{"formula": "amorphous SiO2 with 4.1 Si-CH3 groups/nm²", "case": "C atom (bonded to 3 H and C; one of 3 alike) of intact adsorbed AlEt3, coverage 0.69 per nm²", "xc": "PBEsol ΔSCF on r2SCAN+rVV10 geometries", "remark": "not checked against measurements; one small patch, and a learned potential made the glass; at best metastable, as a reacted form is lower", "ΔEB(C 1s) relative to C bound to 3 H and C in the free Al(C2H5)3 molecule [eV]": -1.56}